{"compound": "bare (111)-oriented copper surface", "system": "ordered monolayer of the phosphonic acid C6H6F9O3P (R-PO(OH)2 → RPO3H* + ½ H2, R = 1H,1H,2H,2H-perfluorohexyl)", "method": "BEEF-vdW on rev-vdW-DF2 geometries", "remark": "this kind of calculation missed its lab check", "grafting density σ with minimum energy per molecule (σ = 2.6, 3.04 or 3.64) [molecules/nm²]": 3.04}
{"compound": "bare monoclinic WO3(001) substrate", "system": "ordered monolayer of the thiol C6H5F9S (R-SH → RS* + H*, R = 1H,1H,2H,2H-perfluorohexyl, H* on a surface anion)", "method": "rev-vdW-DF2", "remark": "this kind of calculation missed its lab check; at one density or more, protons moved, so the layer isn't quite the equation's product", "optimal packing density in terms of energy per molecule, comparing 1.84 and 3.69 [molecules/nm²]": 3.69}
{"compound": "bare (110)-oriented tungsten surface", "system": "ordered monolayer of the phosphonic acid C12H24F3O3P (R-PO(OH)2 → RPO3H* + ½ H2, R = 12,12,12-trifluorododecyl)", "method": "optB88-vdW on rev-vdW-DF2 geometries", "remark": "this kind of calculation missed its lab check", "grafting density σ with minimum energy per molecule (σ = 3.54, 4.04 or 4.72) [molecules/nm²]": 4.72}
{"compound": "unmodified Cu2O (111) surface", "system": "ordered monolayer of the thiol C6H6S (R-SH → RS* + H*, R = phenyl, H* on a surface anion)", "method": "rev-vdW-DF2", "remark": "this kind of calculation missed its lab check; a non-stoichiometric surface may be more stable; at one density or more, the molecules pull a cation off the surface, and may etch it; at one density or more, includes a rearrangement of the surface", "optimal packing density in terms of energy per molecule, comparing 3.23 and 4.84 [molecules/nm²]": 3.23}
{"compound": "bare Co(0001)", "system": "ordered monolayer of the carboxylic acid C7H6O2 (R-COOH → RCOO* + ½ H2, R = phenyl)", "method": "optB88-vdW on rev-vdW-DF2 geometries", "remark": "this kind of calculation missed its lab check", "grafting density σ with minimum energy per molecule (σ = 3.17, 3.81 or 4.76) [molecules/nm²]": 4.76}
{"compound": "bare monoclinic HfO2(-111) substrate", "system": "ordered monolayer of the alcohol C12H26O (R-OH → RO* + H*, R = dodecyl, H* on a surface anion)", "method": "optB88-vdW on rev-vdW-DF2 geometries", "remark": "this kind of calculation missed its lab check; at one density or more, protons moved, so the layer isn't quite the equation's product", "optimal packing density in terms of energy per molecule, comparing 2.29 and 4.58 [molecules/nm²]": 2.29}
{"compound": "unmodified TiN (100) surface", "system": "ordered monolayer of the carboxylic acid C3H6O2 (R-COOH → RCOO* + ½ H2, R = ethyl)", "method": "r2SCAN+rVV10 on rev-vdW-DF2 geometries", "remark": "this kind of calculation missed its lab check", "grafting density σ with minimum energy per molecule (σ = 3.2, 3.74 or 4.48) [molecules/nm²]": 4.48}
{"compound": "bare (0001)-oriented ruthenium surface", "system": "ordered monolayer of the phosphonic acid C2H7O3P (R-PO(OH)2 → RPO3H* + ½ H2, R = ethyl)", "method": "optB88-vdW on rev-vdW-DF2 geometries", "remark": "this kind of calculation missed its lab check", "grafting density σ with minimum energy per molecule (σ = 3.17, 3.97 or 4.54) [molecules/nm²]": 4.54}